Calculated properties

orthorhombic In₂Al₂PSb₂As (Pmm2, #25)
functional: r2SCAN+D4
volume per atom: 27.7 Å^3/atom